DFT results

* clean iridium (111) surface, reaction W(CO)6 → W(CO)5* + CO* (dissociative adsorption), surface supercell of 1.02 nm²: r2SCAN+rVV10 (remark: other bonds change too) Bader charge of the reacting W atom at the transition state 1.55 e, Bader charge of the reacting C atom at the transition state 0.82 e